Computed values

When gaseous Si(OMe)3(acac) (name: (acetylacetonato)trimethoxysilane) is calculated with ωB97M-V//ωB97X-D3(BJ), the C 2p character of the added electron's orbital in the geometry-optimised anion is 66 %, the O 2p character of the added electron's orbital in the geometry-optimised anion is 21 %, the H 1s character of the added electron's orbital in the geometry-optimised anion is 9 %, the fraction of the excess-electron orbital not spanned by the occupied free-atom shells at the anion equilibrium geometry is 4 % and the excess-electron orbital RMS radius (optimised anion) is 2.0 Å.